PBE gives HfGeO4 [P-4m2] (on the lattice of HfSnO4) a lowest ω_opt(Γ) (< 0 if imaginary) of -75.51 cm⁻¹.
MACE-MPA-0 (machine-learned potential) gives hexagonal HfIn2MgO6 [P-6m2, hexagonal] a lowest ω_opt(Γ) (< 0 if imaginary) of -74.32 cm⁻¹.
r2SCAN predicts that a nanosheet of Hf2S2Se4Zr (+2.25% in-plane uniaxial strain perpendicular to the shortest lattice vector) has a lowest ω_opt(Γ) (< 0 if imaginary) of 53.30 cm⁻¹.
PET-OMat-S (machine-learned potential) predicts that RbO4Cl [F-43m] (on the lattice of CsO4Cl) has a lowest ω_opt(Γ) (< 0 if imaginary) of -60.26 cm⁻¹.
PET-OMAD-S (machine-learned potential) gives rhombohedral Hg4SSeTe2 [R3m, rhombohedral] a lowest ω_opt(Γ) (< 0 if imaginary) of 13.39 cm⁻¹.
PBEsol predicts that Cu3Au-type Nb3Si has a lowest ω_opt(Γ) (< 0 if imaginary) of 206.2 cm⁻¹.
PET-OMat-S (machine-learned potential) gives alpha-quartz GeO2 [P3221] (at 4.5 GPa) a lowest ω_opt(Γ) (< 0 if imaginary) of 117.1 cm⁻¹.
SevenNet-0 (machine-learned potential) gives tetragonal GeHfO8SiZr [I-4m2, tetragonal] a lowest ω_opt(Γ) (< 0 if imaginary) of 119.5 cm⁻¹.
PET-MAD-S 1.6+D3(BJ) (machine-learned potential) predicts that trigonal Ga2N3Y [P-3m1, trigonal] has a lowest ω_opt(Γ) (< 0 if imaginary) of -86.26 cm⁻¹.
PBEsol gives β-Ge3N4 [P63/m] (-1.2% biaxial strain in the (0001) plane) a lowest ω_opt(Γ) (< 0 if imaginary) of 104.8 cm⁻¹ and an average high-frequency dielectric constant of 5.125.
LDA predicts that cubic Co2Hf [Fd-3m, cubic] (at 9 GPa) has a lowest ω_opt(Γ) (< 0 if imaginary) of 109.6 cm⁻¹.
MACE-MPA-0+D3(BJ) (machine-learned potential) gives Bi3Sb5 [R3m] a lowest ω_opt(Γ) (< 0 if imaginary) of 29.06 cm⁻¹.
PET-MAD-S 1.6 (machine-learned potential) gives hexagonal MoN3W2 [P-6m2, hexagonal] (-1% biaxial strain parallel to (0001)) a lowest ω_opt(Γ) (< 0 if imaginary) of 71.81 cm⁻¹.
rev-vdW-DF2 gives 2H-MoTe2 [P63/mmc] (+1% uniaxial strain along [11-20]) a lowest ω_opt(Γ) (< 0 if imaginary) of 24.43 cm⁻¹.
SevenNet-l3i5 (machine-learned potential) gives orthorhombic BaO6PbZr2 [Pmm2, orthorhombic] a lowest ω_opt(Γ) (< 0 if imaginary) of 47.85 cm⁻¹.
PBEsol gives tetragonal PbPd2Sc2 [P4/mbm, tetragonal] a lowest ω_opt(Γ) (< 0 if imaginary) of 41.97 cm⁻¹.